Task: estimate the transition-state theory on HSE06-D3(BJ)//r2SCAN+rVV10 result for the reaction HfCl4 → HfCl3* + Cl* (dissociative adsorption) on bare GaAs(110) facet (1.35 nm² cell) (remark: r2SCAN+rVV10 missed its lab check on barriers).
Answer: base-10 logarithm of the rate constant (s⁻¹) at 100 °C, with the adsorbed state as the initial state 6.5, base-10 logarithm of the rate constant (s⁻¹) at 200 °C, with the adsorbed state as the initial state 7.8, base-10 logarithm of the rate constant (s⁻¹) at 300 °C, with the adsorbed state as the initial state 8.7 and base-10 logarithm of the rate constant (s⁻¹) at 400 °C, with the adsorbed state as the initial state 9.3

Q: What does scalar-relativistic r2SCAN give for the isolated neutral He–Rh diatomic system (lowest electronic state found, spin-unrestricted)?
A: The net number of unpaired spins at a separation of 0.3 Å is 1, the net number of unpaired spins at a separation of 0.35 Å is 1, the net number of unpaired spins at a separation of 0.4 Å is 1, the net number of unpaired spins at a separation of 0.45 Å is 1, the net number of unpaired spins at a separation of 0.5 Å is 1 and the net number of unpaired spins at a separation of 0.6 Å is 1.